Formula	System	Theory	Result
solid Zr(C17H33N2Si2)(Me) (C17H33N2Si2 has SMILES CC(C)(C)[N-][Si](C)(C)c1ccc[c-]1[Si](C)(C)[N-]C(C)(C)C)	crystal of discrete molecules packed in P21/c, 4 f.u. in the primitive cell	rev-vdW-DF2	average Zr–N bond length 2.114 angstrom; average Zr–C bond length 2.478 angstrom; nearest C–H distance between neighboring molecules 2.59 angstrom; closest intermolecular H···H contact 2.17 angstrom; closest intermolecular C···C contact 3.59 angstrom
solid Zr(C11H23N2)(C5Me5)(Me)2 (C11H23N2 has SMILES CCN=C([N-]C(C)(C)C)C(C)(C)C)	molecular crystal, P21/c, Z = 4 (primitive cell), ordered model of the disordered structure	rev-vdW-DF2	average Zr–N bond length 2.281 angstrom; average Zr–C bond length 2.488 angstrom; nearest C–H distance between neighboring molecules 2.70 angstrom; closest intermolecular H···H contact 2.14 angstrom; closest intermolecular C···C contact 3.57 angstrom
solid Zr(C14H25N2)2(NMe2)2 (C14H25N2 has SMILES CC(=NC1CCCCC1)[N-]C1CCCCC1)	crystal of discrete molecules packed in P21/c, 4 f.u. in the primitive cell	rev-vdW-DF2	average Zr–N bond length 2.232 angstrom; closest intermolecular H···H contact 2.00 angstrom; nearest C–H distance between neighboring molecules 2.81 angstrom; closest intermolecular C···C contact 3.69 angstrom
solid Zr2(C6H18N4Si)2(NMe2)4 (C6H18N4Si has SMILES CN(C)[Si]([N-2])(N(C)C)N(C)C)	crystal of discrete molecules packed in C2/c, 2 f.u. in the primitive cell	rev-vdW-DF2	average Zr–N bond length 2.195 angstrom; mean bridged Zr-Zr distance 3.197 Å; closest intermolecular H···H contact 2.20 angstrom; nearest C–H distance between neighboring molecules 2.79 angstrom; nearest N–H distance between neighboring molecules 2.84 angstrom